Simulation summary

When a (0001) slab of Rh3W in P63/mmc, hexagonal is calculated with r²SCAN, the work function is 5.28 eV.

When a (170) slab of VTaB3 in Cmcm, orthorhombic is calculated with r²SCAN, the work function is 4.70 eV.

We ran r²SCAN on the (11-20) surface of Tm3Rh4Cd in R-3m and found that its work function is 3.88 eV.

We ran r²SCAN on a (101) slab of RuNbB in Pmma, orthorhombic and found that its work function is 3.94 eV.

We ran r²SCAN on a (110) slab of PtY3 in Pnma, orthorhombic and found that its work function is 3.34 eV.

When the (110) surface of TaNbO4 in I41 is calculated with r²SCAN, the work function is 3.61 eV.

When a (310) slab of Sc8C2N3 in C2/m, monoclinic is calculated with GGA-PBEsol, the work function is 3.26 eV.

We ran GGA-PBEsol on a (210) slab of WTa4 in I4/m, tetragonal and found that its work function is 4.55 eV.

When the (110) surface of γ-Nb4N3 in I4/mmm is calculated with GGA-PBEsol, the work function is 3.38 eV.

When the (110) surface of Mg2ZrIn3 in P4/mmm is calculated with r²SCAN, the work function is 3.92 eV.

When a (110) slab of Ag2Pd6S in Fm-3m, cubic is calculated with r²SCAN, the work function is 4.71 eV.

We ran r²SCAN on a (114) slab of Ga3Co4Ti in I4/mmm, tetragonal and found that its work function is 4.62 eV.

We ran r²SCAN on a (110) slab of AlBa5I4 in I4/m, tetragonal and found that its work function is 1.86 eV.

When a (021) slab of V2CeO5 in Pbam, orthorhombic is calculated with r²SCAN, the work function is 3.81 eV.

When a (013) slab of Rh2Ta in Pnma, orthorhombic is calculated with r²SCAN, the work function is 4.87 eV.

When the (331) surface of Pd2HfIn in Fm-3m is calculated with LDA, the work function is 4.66 eV.

We ran r²SCAN on a (013) slab of Cu2BaAs4 in Fddd, orthorhombic and found that its work function is 4.02 eV.

When the (10-11) surface of Hf5Sn3 in P63/mcm is calculated with r²SCAN, the work function is 3.75 eV.

When a (101) slab of BiHg3Cs in Cmcm, orthorhombic is calculated with r2SCAN+rVV10, the work function is 3.44 eV.

When a (001) slab of SnNbTi2 in Cmcm, orthorhombic is calculated with GGA-PBEsol, the work function is 4.41 eV.

We ran r²SCAN on a (011) slab of Zn5Cu4La2 in Fmmm, orthorhombic and found that its work function is 3.23 eV.

We ran r²SCAN on a (100) slab of AuIrTi6 in Pm-3, cubic and found that its work function is 3.79 eV.

When the (113) surface of ScCu6Si2 in P4/mmm is calculated with r²SCAN, the work function is 4.49 eV.

We ran r²SCAN on a (10-11) slab of Cu3IrMg2 in R-3m, rhombohedral and found that its work function is 3.57 eV.

When a (101) slab of GaIr2CaSi in P4/nmm, tetragonal is calculated with r²SCAN, the work function is 3.40 eV.

When a (331) slab of Cr2Mo in Fd-3m, cubic (NM calculation) is calculated with r2SCAN+rVV10, the work function is 4.38 eV.

When a (211) slab of antiperovskite InEr3N is calculated with GGA-PBEsol, the work function is 3.04 eV.

We ran r²SCAN on a (211) slab of Sn7Ru3 in Im-3m, cubic and found that its work function is 4.30 eV.

When a (10-13) slab of Al2NbTi3 in P-3m1, trigonal is calculated with r2SCAN+rVV10, the work function is 4.10 eV.

When a (110) slab of half-Heusler yttrium platinum bismuth is calculated with r2SCAN+rVV10, the work function is 3.62 eV.

We ran GGA-PBEsol on a (101) slab of In2TiMg in P4/mmm, tetragonal and found that its work function is 3.84 eV.

We ran r²SCAN on a (11-1) slab of Zr3ON in C2/m, monoclinic and found that its work function is 3.31 eV.